{"formula": "Ta2Al", "sg": "I4/mcm", "case": "(101)-oriented surface, 13.9 Å thick", "xc": "r2SCAN", "density of states within about 0.2 eV of the Fermi level [states/eV per atom]": 0.738}
{"formula": "In2GaBP4", "sg": "Pmm2", "xc": "LDA", "remark": "doubtful: it includes the strain energy of another functional's geometry", "energy of mixing from Ga3BP4 and In3BP4 in the Pmm2 structure [meV/atom]": 27.11}
{"formula": "Ba4BiI5", "sg": "Immm", "case": "neutral Ba-site vacancy (6-fold site), 30 atoms/cell", "xc": "r2SCAN+D4", "net spin moment of the cell [μB]": 2, "largest spin moment on one atom [μB]": 0.589}
{"formula": "thorium nitride iodide", "sg": "P4/nmm", "case": "2D slab, 3 monolayers", "xc": "MS2", "theoretical band gap [eV]": 2.91}
{"formula": "Ga4P3As", "sg": "Cc", "case": "neutral O interstitial, 32-atom cell, from the pure elements", "xc": "SCAN+rVV10", "remark": "doubtful: it includes the strain energy of another functional's geometry", "defect formation energy [eV]": -1.63}
{"formula": "La2FeZnO6", "sg": "R-3", "case": "Ti-for-La substitution, 1 of 8 replaced", "xc": "r2SCAN+rVV10", "remark": "doubtful: the cells may differ in a second way, such as a distortion that only some of them made, so their differences needn't come from the stated change", "density of states within about 0.4 eV of the Fermi level [states/eV per atom]": 0.095, "spin polarisation near the Fermi level [%]": 68.38}
{"formula": "Ti2TaMo6", "sg": "C2/m", "case": "(001) surface, 8.2 Å film", "xc": "HISS", "remark": "doubtful: it includes the strain energy of another functional's geometry", "surface energy [J/m2]": 3.19}
{"formula": "Mg8Ag2In", "sg": "Imm2", "case": "Sn-for-In substitution, 1 of 4 replaced", "xc": "PET-MAD-S 1.6 (machine-learned potential)", "substitution energy [eV]": -0.09}
{"formula": "LiBa4Ru3O12", "sg": "Im-3m", "case": "neutral O-site vacancy (next to 1 Li and 1 Ru), 40-atom simulation cell, with respect to the elemental phases", "xc": "MACE-MPA-0 (machine-learned potential)", "remark": "not the ground state", "defect formation energy [eV]": 2.06}
{"formula": "Ag2CdSnS4", "sg": "Pm", "case": "neutral native Ag interstitial, 32-atom simulation cell, with respect to the elemental phases", "xc": "HSE06", "remark": "doubtful: it includes the strain energy of another functional's geometry", "defect formation energy [eV]": 0.80}
{"formula": "HfTiAuCu", "sg": "P4mm", "case": "(110)-oriented surface, 4.6 Å thick", "xc": "HSE06", "theoretical band gap [eV]": 0.00}
{"formula": "ordered Ba0.75Sr0.25O2", "sg": "Immm", "xc": "PBEsol+D3", "remark": "doubtful: it includes the strain energy of another functional's geometry", "energy of formation [eV/atom]": -2.14}